compound  symmetry  method  remark  energy of mixing from ScTe2 and YTe2 in the Immm structure [meV/atom]
ScY3Te8  C2  LDA  doubtful: it includes the strain energy of another functional's geometry  9.144